Simulation summary

formula  space group  case  theory  result
Tl2MgSnO6  R3  -  DFT (r2SCAN)  hole eff. mass (ab plane) 2.7 m0; c-axis hole effective mass 5.0 m0
Ca3YZr2N6  C2/m  -  DFT (r2SCAN)  net magnetization 0.00 μB per atom
YNbSi  I4/mmm  -  DFT (r2SCAN)  unscreened Drude plasma energy 3.57 eV; smallest principal value of unscreened ħω_p 2.19 eV; energy of the lowest plasmon mode 16.25 eV; percentage of solar radiation absorbed by an opaque slab 45 %; VLT (10 nm film) 25 %; spectral width of the hyperbolic regime 0.00 eV
CsCl-type MgPd  Pm-3m  -  DFT (r2SCAN)  E_f -0.72 eV per atom
Ca5Mg2Ga  Pbam  -  DFT (r2SCAN)  unscreened Drude plasma energy 2.83 eV; smallest principal value of unscreened ħω_p 2.64 eV; energy of the lowest plasmon mode 9.92 eV; LSPR quality factor −ε′/ε″ (λ = 633 nm) 1.2; percentage of solar radiation absorbed by an opaque slab 29 %; VLT (10 nm film) 48 %
Ba2MgPuO6  Fm-3m  -  r²SCAN+U  net magnetization 0.00 μB per atom
argyrodite Ag7PSe6  -  -  r²SCAN + SOC  r²SCAN energy gap with spin-orbit interaction 0.79 eV
Li4ZrRuO6  C2  -  DFT (r2SCAN)  m_e* along b 2.9 m0; electron mass parallel to the a-axis 4.2 m0
ErMnSn2  Pbam  -  DFT (r2SCAN)  shortest Mn–Sn bond length 2.74 Å; shortest Er–Sn bond length 3.01 Å
Ru2Zn6Ge  C2/m  -  DFT (r2SCAN)  principal EFG component V_zz at the Ru site 4.81 ×10²¹ V/m²; η_Q(Ru) 0.91; absolute value of the nuclear quadrupole coupling constant of ruthenium 53.5 MHz; highest nuclear quadrupole resonance frequency of ruthenium 14.4 MHz; principal EFG component V_zz at the Ge site 21.0 ×10²¹ V/m²; η_Q(Ge) 0.43
Y6ZnTe2  Pnma  -  r²SCAN+rVV10  net magnetization 0.00 μB per atom
Ca2Ni4GaAs3  P-4m2  -  DFT (r2SCAN)  CIELAB lightness 76; redness (a*) -2; b* value 17; chroma C* 17
NaMgSbCl6  P-31c  Sb-121 Mossbauer data  r²SCAN+rVV10  δ(Sb) relative to InSb -10.94 mm/s; Sb quadrupole coupling constant -0.54 mm/s; principal EFG component V_zz at the Sb site 1.23 ×10²¹ V/m²; η_Q(Sb) 0.00
Na3Ho3TeS8  R-3m  -  DFT (r2SCAN)  energy offset between the first and second valence bands 0.71 eV
La4PtAg3  P4/mmm  -  DFT (r2SCAN)  average Bader charge of La 1.37 e; average Bader charge of Pt -1.73 e; average Bader charge of Ag -1.25 e
SrMg2MoN4  Pmn2_1  -  DFT (r2SCAN)  Mo 4d orbital occupancy per atom 3.8; band center ε_4d − E_VBM of occupied Mo states -3.32 eV; N 2p orbital occupancy per atom 4.5; band center ε_2p − E_VBM of occupied N states -1.79 eV
Mg2Tl  P-62m  -  DFT (r2SCAN)  N(E_F) 0.34 per eV per atom
Sc3CoIr2Sn3  P-62m  -  DFT (r2SCAN)  N(E_F) 0.33 per eV per atom
Na3Bi2InS6  C2/m  -  DFT (r2SCAN)  m_e* at 5° from a 0.40 m0; m_e* along b 0.43 m0; conduction-band effective mass at 5° from the normal to the (001) plane 1.4 m0
ordered MnGa0.5Al0.5  P4/mmm  -  DFT (r2SCAN)  wavelength at the reflectance minimum 410 nm; reflectivity at the bottom of the spectral dip 45 %
Na2Bi5AuO11  P4/mbm  -  DFT (r2SCAN)  ΔE_hull 67 meV/atom; crystal binding energy relative to isolated atoms 3.68 eV per atom; calculated density 8.32 g/cm³; DFT+SOC formation energy -1.025 eV per atom
La3RhTe2  I4/mmm  -  r²SCAN+rVV10  absorptive part of the interband relative permittivity at 3 eV 9.4; absorptive part of the interband relative permittivity at 5 eV 11
Ti4CrBi2  I4/mcm  -  DFT (r2SCAN)  shear modulus 48.9 GPa; E 119 GPa; Poisson's coefficient ν 0.22; calculated density 7.77 g/cm³; bulk modulus 71.5 GPa; universal anisotropic index 0.11
CuIn2S3Cl  R-3m  -  DFT (r2SCAN)  absolute value of the nuclear quadrupole coupling constant of sulfur 0.793 MHz; highest nuclear quadrupole resonance frequency of sulfur 0.400 MHz; principal EFG component V_zz at the Cl site 1.36 ×10²¹ V/m²; η_Q(Cl) 0.00; absolute value of the nuclear quadrupole coupling constant of chlorine 2.68 MHz; highest nuclear quadrupole resonance frequency of chlorine 1.34 MHz